Calculated properties

At the r2SCAN+U+rVV10 level, Fe₈O₁₅H₆ (space group C2) shows a magnetic moment of 0.0 μB per atom. According to r2SCAN+rVV10, WRuO₅ (space group P2₁/c) has an enthalpy of formation of -1.7 eV per atom. At the r2SCAN+rVV10 level, CuAu2TiSe4 (space group P2/m) shows a calculated band gap of 0.5 eV. At the r²SCAN level, the Zr₃CsF₁₃(101̄0) surface (space group P3̄m1) shows a surface energy of 0.2 J m⁻². According to derived from the RPA on the spins' coupling (on r2SCAN+U's orbitals), Fe₂Sr₂O₅ (space group Ima2) has a RPA stabilisation of the most favourable antiparallel state with respect to the ferromagnet of 215 meV per magnetic atom. According to r²SCAN, WZrC₂ (space group P4/mmm) has a modulus of rigidity of 201 GPa and an E of 492 GPa. According to r2SCAN+rVV10, SnMg₃P₂Se₂ (space group Pmmm) has a magnetic moment of 0.0 μB per atom. According to HSE06, In₈P₆S₃ (space group Imm2) has a calculated band gap of 1.2 eV. According to r2SCAN+rVV10, Zr₃Sc₃Si₂P₄S₂₄Cl (space group P1) has a mass per unit volume of 2.56 g cm⁻³, an energy above the convex hull of competing phases of 40 meV atom⁻¹ and an E_coh of 4.62 eV per atom. According to HSEsol, Ni₃HgSbO₈ (space group R3̄m) has an enthalpy of formation of -1.1 eV per atom. At the r²SCAN level, TcLi₂Cl₆ (space group P3̄1m) shows a calculated band gap of 1.7 eV. According to r²SCAN, ScGa4N5 (space group Pmn21) has a magnetic moment of 0.0 μB per atom. According to r2SCAN+U+rVV10, MnGeTeO₆ (space group P2₁) has a magnetic moment of 0.0 μB per atom. According to r²SCAN, CuZr2N3 (space group P21/m) has a cell volume per atom of 12 A^3/atom. According to r2SCAN+rVV10, Ta₂BiS₇ (space group P1̄) has a cell volume per atom of 20 A^3/atom. At the r²SCAN level, Na2Ti2NbTe5 (space group Pmm2) shows a mass per unit volume of 5.66 g cm⁻³, an energy above the convex hull of competing phases of 52 meV atom⁻¹, an E_coh of 3.77 eV per atom and a DOS(EF) of 0.22 per eV per atom.